DFT results

CrF6Pb in R-3 (fixed PbMoF6 cell) was studied in MGGAC, where its computed band gap equals 0.0 eV.
CN4Sn2 in Aea2 (+1.2% axial strain in the [001] direction) was studied in HSE06, where its computed band gap equals 2.9 eV.
Within HSE06+D3(BJ), HfS4Se2Sn2 in Cm is found to have a computed band gap of 1.1 eV.
Within HISS, Hf2PtSe6 in P-3m1 is found to have a computed band gap of 1.0 eV.
Within HSE06, C3Mo2Nb3Ta in P3m1 is found to have a computed band gap of 0.0 eV.
W3SSe5 in P3m1 was studied in optB88-vdW, where its computed band gap equals 0.0 eV.
Within AM05, CCdY3 in Pm-3m (fixed MgY3C cell) is found to have a computed band gap of 0.0 eV.
GaN2Y in R3m was studied in HSE06, where its computed band gap equals 2.3 eV.
Within PBEsol0, Ba2BiKO in P4/mmm is found to have a computed band gap of 1.3 eV.
Mg3O8Ta2 in R-3m was studied in revM11, where its computed band gap equals 11.8 eV.
Within HSEsol, CsAcF4 in P4/mmm (+3% uniaxial strain along [001], other dimensions held) is found to have a computed band gap of 7.8 eV.
RbNa2H3 in Immm was studied in DD-PBE0, where its computed band gap equals 5.5 eV.
Within HSE06, CaGe2Sn2 in C2/m is found to have a computed band gap of 0.0 eV.
Within HSE06, Ca2O4Pd in Cmmm is found to have a computed band gap of 2.9 eV.
Al9LaSc2 in R-3m was studied in HSE06, where its computed band gap equals 0.0 eV.
Within r2SCAN+SOC, As2BaLu2 in I4/mmm is found to have a computed band gap of 0.0 eV.